Simulation summary

a single Ru adatom at a B step (with a triangular microfacet), with W in every third site of its edge, of Ru(0001) by transition-state theory on PBEsol (remark: the same calculation in r2SCAN+rVV10 missed its lab check on barriers; the added element's arrangement is assumed) => single-path rate of adatom descent at the step via the hopping mechanism at 25 °C 0.14 s⁻¹, single-path rate of adatom descent at the step via the hopping mechanism at 100 °C 66 s⁻¹, single-path rate of adatom descent at the step via the hopping mechanism at 250 °C 74000 s⁻¹, single-path rate of adatom descent at the step via the hopping mechanism at 400 °C 3.6e+06 s⁻¹
AlMe3 adsorbed on α-cristobalite SiO2(101) with 4.9 Si-CH3 per nm², associative (non-dissociative) adsorption at 0.61 nm⁻² by RPA+rSE@PBEsol//r2SCAN+rVV10 (remark: not checked against measurements; counts from the monomer, though the vapour can be largely dimers) => adsorbate binding energy E$_b$ (more negative = stronger binding) -0.38 eV
unmodified copper (100), ordered monolayer of the carboxylic acid C9H18O2 (R-COOH → RCOO* + ½ H2, R = octyl), packing density 4.51 molecules/nm², 2 per supercell by r2SCAN+rVV10 on rev-vdW-DF2 geometries (remark: this kind of calculation missed its lab check; such changes were mostly too negative) => work function shift relative to the uncoated surface -1.03 eV
gaseous WH2Cl2, name: dichlorodihydridotungsten by ωB97M-V without VV10//ωB97X-D3(BJ) => permanent dipole moment 0.02 D
indium zinc oxide (amorphous, 1 In per 5 Zn), O atom (bonded to 4 Zn at 1.98 to 2.06 Å), defect-free quenched configuration #1 by r2SCAN (remark: such values missed their lab check; a learned potential made the glass) => NQCC C_Q for ¹⁷O -2.36 MHz, EFG asymmetry parameter η 0.34
a-TiO$_2$ slab with 4.1 surface OH per nm², reaction O-H* + Hf(MeCp)2Me2 → O-Hf(MeCp)2Me* + CH4 (Hf(MeCp)2Me2 = dimethylbis(methylcyclopentadienyl)hafnium), cell footprint 1.46 nm² by r2SCAN+rVV10 (remark: one patch of a glass that a learned potential made) => d$_{TS}$(H–C) of the bond formed in the reaction 1.35 angstrom, d$_{TS}$(Hf–O) of the bond formed in the reaction 3.21 angstrom, O–H separation at the saddle point for the bond that breaks 1.26 angstrom, Hf–C separation at the saddle point for the bond that breaks 2.38 angstrom, lower bound on the imaginary frequency of the transition state 1018 cm⁻¹, ΔZPE‡ relative to the separated reactants -0.01 eV
reaction MoCp(CO)2(NO)(g) → Mo(s) + 1/2 C2H4(g) + C2H2(g) + HCN(g) + 3 CO(g) by optB88-vdW//rev-vdW-DF2 (remark: this method missed its lab check, putting depositions too far uphill) => reaction energy (electronic) 5.16 eV, thermodynamic driving force as ΔG of reaction at 200 °C, each gas at 1 bar 1.45 eV, thermodynamic driving force as ΔG of reaction at 300 °C, each gas at 1 bar 0.75 eV, thermodynamic driving force as ΔG of reaction at 400 °C, each gas at 1 bar 0.06 eV
third intermediate in the aqueous cleavage of the Si-N bond of Si(NH2)2F-NHSiH3 (a cluster model of silicon nitride) by HF2⁻, 3 further explicit waters, etchant at 1 mol/L, associative path; at this point: adduct by B3LYP-D4/C-PCM => silicon–nitrogen separation along the bond to the leaving group 1.966 angstrom
alpha-Al$_2$O$_3$, P$_\text{O}$, q = -1, defect density 1×10²⁰ cm⁻³, without phonon-carrier scattering by PBEsol (partly with r2SCAN force constants) + T-matrix and Boltzmann transport (remark: the same calculation in r2SCAN missed its lab check on dopants that give free carriers; the defect's scattering is probably a little low) => mean phonon-defect scattering rate at 2 THz (force-constant perturbation only) 1.4 ns⁻¹, mean phonon-defect scattering rate at 3 THz (force-constant perturbation only) 8.3 ns⁻¹, mean phonon-defect scattering rate at 4 THz (force-constant perturbation only) 36 ns⁻¹, mean phonon-defect scattering rate at 6 THz (force-constant perturbation only) 230 ns⁻¹, mean phonon-defect scattering rate at 8 THz (force-constant perturbation only) 200 ns⁻¹, mean phonon-defect scattering rate at 12 THz (force-constant perturbation only) 220 ns⁻¹
F⁻-induced Si–C bond rupture in Si(OH)$_3$-CH(SiH$_3$)$_2$ (a molecular model of SiC or SiCO) in aqueous media, 3 additional explicit water molecules, 1 M etchant, associative mechanism by ωB97M-V/SMD//B3LYP-D4 (remark: this method missed its lab check; the change with temperature is unreliable) => maximum Gibbs energy rise from the reactants or any minimum to a later transition state at 80 °C 118.3 kJ/mol, log10 of the Eyring rate constant per bond (s⁻¹) at 80 °C and 1 M etchant -4.6
Rh adatom (single) on Rh(111), top layer Rh_3Zr in composition by r2SCAN+rVV10 (remark: not checked against measurements; the program warned about an electronic state; the slab's magnetism may be an artefact; the added element's arrangement is assumed) => surface migration energy by the hopping mechanism, easiest direction 0.401 eV
gallium zinc oxide (amorphous, 5 Ga per 1 Zn), Ga atom (neighbours O at 1.82, 1.84, 1.89 and 1.90 Å; nearest metal Ga at 2.80 Å; 6.34 Å from the defect) at an O vacancy holding one H (charge 0; as H on metal; the missing O was bonded to 2 Ga and 2 Zn; nearest metals Zn at 1.8 Å, Ga at 1.9 Å, Zn at 2.2 Å, Ga at 2.3 Å and Ga at 3.2 Å) by HSE06 on r2SCAN geometries (remark: a learned potential made the glass; this form is never the stable one in HSE06) => spin-up minus spin-down s-electron count in the atomic PAW sphere 0.002 electrons, p-electron spin moment of the atom within its PAW sphere 0.002 electrons, d contribution to the atomic spin moment inside the PAW sphere 0.001 electrons
ordered Hf$_{0.5}$Zr$_{0.5}$O$_2$ (Pc), bromine hopping between interstitial positions, an ordered alloy, path: the lowest for long-range travel along one line, charge +1 by PBEsol (remark: not checked against measurements) => migration barrier 0.89 eV
HfMoSi (Pnma), r²SCAN meta-GGA geometry, axes labelled c, a, b from longest to shortest by r2SCAN => average Fermi velocity 4.17 ×10⁵ m/s
a polycrystalline fcc Ir interconnect line with a 2 nm nonconducting liner, trench twice as deep as wide, 295 K, diffuse walls, grains as long as the conductor is wide by r2SCAN + a Boltzmann-Landauer line model (remark: not checked against measurements; some of the line model's inputs missed their lab checks; the functionals differ widely on the bulk resistivity) => normalized line resistance R/L for a 10 nm trench width 1740 Ω/μm, normalized line resistance R/L for a 15 nm trench width 403 Ω/μm, normalized line resistance R/L for a 20 nm trench width 164 Ω/μm, normalized line resistance R/L for a 50 nm trench width 14.4 Ω/μm
amorphous In-Ga-Zn oxide (In:Ga:Zn = 1:2:1), In atom (bonded to 6 O; 3.76 Å from the defect) at an O vacancy (charge 0; the missing O was bonded to 1 In, 2 Ga and 1 Zn; nearest metals Ga at 1.6 Å, In at 1.7 Å, Ga at 2.5 Å, Zn at 2.6 Å and In at 3.8 Å) by r2SCAN (remark: such values missed their lab check, which had only other elements; a learned potential made the glass) => ¹¹⁵In NMR quadrupolar coupling parameter C_Q -394 MHz, EFG asymmetry parameter η 0.56